compound; space group; system; theory; remark; result
Sn3SiGe4; P-43m; +2.4% biaxial strain in the (001) plane, other dimensions held; DFT-PBEsol; -; "density of states N(E) averaged over approximately E_F ± 0.2 eV 0.045 states/eV per atom; strain energy E_s 11.36 meV per atom; average in-plane normal stress (+ tensile, − compressive) 2.817 GPa"
Cr₃Te₂Se; #187; -; DFT-PBE; -; "density of states N(E) averaged over approximately E_F ± 0.2 eV 0.364 states/eV per atom; spin polarisation near the Fermi level 79.70 %; largest local magnetic moment (spin contribution) 4.264 μB"
Ti₃VB₄; #6; under biaxial strain of +1% in the (001) plane; DFT-PBE; -; "density of states N(E) averaged over approximately E_F ± 0.2 eV 0.509 states/eV per atom; strain energy E_s 3.146 meV per atom; average in-plane normal stress (+ tensile, − compressive) 4.854 GPa"
HfNb₂CN₂; #156; -; r²SCAN+rVV10; -; density of states N(E) averaged over approximately E_F ± 0.2 eV 0.392 states/eV per atom
1T-TiTe₂; -; -; DFT-PBEsol; -; "density of states N(E) averaged over approximately E_F ± 0.2 eV 0.479 states/eV per atom; mean magnitude of the group velocity on the Fermi surface 4.593 10⁵ m/s"
ordered In₀.₅Ga₀.₅As₀.₅Sb₀.₅; #160; under biaxial strain of +1.5% in the (0001) plane; PBE+D3(BJ); -; density of states N(E) averaged over approximately E_F ± 0.2 eV 0.092 states/eV per atom
orthorhombic PtSi; Pnma; -4.5% biaxial strain in the (001) plane; RPBE; -; density of states N(E) averaged over approximately E_F ± 0.2 eV 0.275 states/eV per atom
CoNiSi₂; #26; -; DFT (LDA); -; density of states N(E) averaged over approximately E_F ± 0.2 eV 0.339 states/eV per atom
Al; Fm-3m; -1% biaxial strain in the (001) plane; WC; -; "density of states N(E) averaged over approximately E_F ± 0.2 eV 0.380 states/eV per atom; mean magnitude of the group velocity on the Fermi surface 14.88 10⁵ m/s"
TaSiC2; P63mc; -; DFT-r2SCAN; -; density of states N(E) averaged over approximately E_F ± 0.2 eV 0.332 states/eV per atom
Lu₈Te; #189; -1% uniaxial deformation along [112̄0]; r²SCAN+SOC; -; density of states N(E) averaged over approximately E_F ± 0.2 eV 0.835 states/eV per atom
TiInO3; R3c; -; r²SCAN+rVV10; -; density of states N(E) averaged over approximately E_F ± 0.2 eV 0.583 states/eV per atom
GaSbTe₃; #12; -; DFT (LDA); -; density of states N(E) averaged over approximately E_F ± 0.2 eV 0.377 states/eV per atom
LiReSbBi; #139; -; DFT-PBEsol; -; "density of states N(E) averaged over approximately E_F ± 0.2 eV 0.731 states/eV per atom; spin polarisation near the Fermi level 3.74 %; largest local magnetic moment (spin contribution) 0.147 μB"
Pt₂Si₃; #194; +2% uniaxial deformation along [11̄00]; DFT-PBE; -; "density of states N(E) averaged over approximately E_F ± 0.2 eV 0.306 states/eV per atom; strain energy E_s 1.418 meV per atom; longitudinal stress in uniaxial tension (+) or compression (−) 1.601 GPa"
rock salt TiC; -; pressurized to 12 GPa; DFT-PBEsol; -; density of states N(E) averaged over approximately E_F ± 0.2 eV 0.146 states/eV per atom
CaTiN₂; #187; -; DFT-PBE; doubtful; density of states N(E) averaged over approximately E_F ± 0.2 eV 0.050 states/eV per atom
WZrSiGe; #25; cell parameters taken from WTiSiGe; DFT-PBEsol; -; density of states N(E) averaged over approximately E_F ± 0.2 eV 0.363 states/eV per atom
PbGe; #216; under biaxial strain of +1.5% in the (110) plane; revPBE; -; "density of states N(E) averaged over approximately E_F ± 0.2 eV 0.207 states/eV per atom; mean magnitude of the group velocity on the Fermi surface 7.531 10⁵ m/s"
L12 VPd₃; -; -; revPBE; -; "density of states N(E) averaged over approximately E_F ± 0.2 eV 1.258 states/eV per atom; mean magnitude of the group velocity on the Fermi surface 2.214 10⁵ m/s; spin polarisation near the Fermi level 85.45 %; largest local magnetic moment (spin contribution) 1.421 μB"
InGeSbTe₄; #119; -; DFT-r2SCAN; -; density of states N(E) averaged over approximately E_F ± 0.2 eV 0.317 states/eV per atom
ReSSe; -; ultrathin sheet; r²SCAN+rVV10; -; density of states N(E) averaged over approximately E_F ± 0.2 eV 0.872 states/eV per atom
NbCr4C5; R-3m; -; DFT-PBEsol; -; "density of states N(E) averaged over approximately E_F ± 0.2 eV 0.719 states/eV per atom; spin polarisation near the Fermi level 35.07 %; largest local magnetic moment (spin contribution) 1.263 μB"
Au₂InSnSb₂; #160; -; r²SCAN+rVV10; -; density of states N(E) averaged over approximately E_F ± 0.2 eV 0.415 states/eV per atom